With r²SCAN+rVV10, we obtain for nonpolar orthorhombic Pbcn Hf0.5Zr0.5O2 co-doped with 3.12% Y on the cation sublattice and 1.56% H on the anion sublattice (fully relaxed, single Zr16Hf15YO63H SQS) an average QTAIM atomic charge of Y of 2.24 e, an average QTAIM atomic charge of Hf of 2.73 e, an average QTAIM atomic charge of Zr of 2.70 e, an average QTAIM atomic charge of O of -1.36 e and an average QTAIM atomic charge of H of -0.66 e.